r2SCAN+U+rVV10 run on Cd3MnCl8 (space group R-3m) finished: lattice strain on going from bulk to free-standing monolayer = -0.3 %, interlayer spacing in the crystal = 5.82 Å, distance of closest approach between atoms of different layers = 3.65 Å
r2SCAN+rVV10 run on LaAuTeS (space group R-3m, No. 166) finished: lattice strain on going from bulk to free-standing monolayer = -0.4 %, interlayer spacing in the crystal = 12.00 Å, distance of closest approach between atoms of different layers = 3.66 Å
r2SCAN+rVV10 run on HgGaSeBr (space group P3m1, No. 156) finished: lattice strain on going from bulk to free-standing monolayer = -0.2 %, interlayer spacing in the crystal = 9.30 Å, distance of closest approach between atoms of different layers = 3.74 Å